First-principles data

formula, case, functional, remark, isotropic hf interaction constant a of ⁶⁹Ga [MHz], "b(⁶⁹Ga) (axial hf term, A∥ = a + 2b) [MHz]"
GaN, "pair made of an Al-for-Ga substitution and a Ga vacancy defect, charge -2, spin 1/2, about C1 symmetry, nucleus: Ga with 4 N at 1.92 to 1.96 Å, 1.92 Å from the atom with the most spin", DD-PBE0 on HSE06 geometries, the isotropic part lacks core polarization, -97.7, 0.99